First-principles data

the reaction SiCH3* → CH3* + Si* on Ni-terminated δ-Ni2Si(100) (axes b < a < c) precovered with 13.4 Si per nm², 1.05 nm² cell by optB88-vdW//rev-vdW-DF2 (remark: the same calculation in rev-vdW-DF2 missed its lab check on clean surfaces' barriers; the surface itself rearranges) → barrier height from the adsorbed reactant to the transition state 1.75 eV, activation barrier for the back reaction starting from separately adsorbed products 2.14 eV, TS energy shift, covered minus clean surface, gas-referenced 1.23 eV